LiNbO3-type MnSnO3 / PET-OMat-S (machine-learned potential) / lowest zone-center optical phonon frequency (negative if imaginary): 138.9 cm^-1
Ge3Si [P3m1], under biaxial strain of -0.75% in the (0001) plane / r2SCAN / energy difference ΔE with respect to the unstrained lattice: 1.851 meV atom⁻¹ / average in-plane normal stress (+ tensile, − compressive): -1.524 GPa
anti-K2NiF4-type Sr4P2O / PBEsol / atomic volume: 26 Å³/atom
In5P2As2Sb [Imm2], under biaxial strain of +3% in the (001) plane / LDA / atomic volume: 28 Å³/atom
K5AuAs2 [P63/mmc] / HSE06@PBE / theoretical minimum direct energy gap: 1.065 eV
MoSeTe, 2D sheet / PBEsol / lowest zone-center optical phonon frequency (negative if imaginary): 87.66 cm^-1
rhombohedral CsGeCl3 [R3m] / PBE+D3 / theoretical band gap: 1.8 eV
Hf2NbTiO8 [P-42m] / MACE-MPA-0 (machine-learned potential) / lowest zone-center optical phonon frequency (negative if imaginary): 89.84 cm^-1
ScB5N6 [R32] / PBE+D3(BJ) / E_form: -1.0 eV atom⁻¹
BaAl2ZrO6 [R32], at 3 GPa / PBEsol / theoretical band gap: 3.1 eV
MgAgB2 [P-6m2], at 6 GPa / LDA / DOS within ~0.2 eV of E_F: 0.290 states/eV per atom / average v_F: 7.678 10⁵ m/s
Ge2TeSe [R3m], -3% biaxial strain in the (0001) plane, other dimensions held / PBEsol / average distance from each atom to its closest neighbor: 2.712 Å / shortest Ge–neighbor distance in the first coordination shell: 2.645 Å / longest Ge–X distance (X = first-shell neighbor): 3.022 Å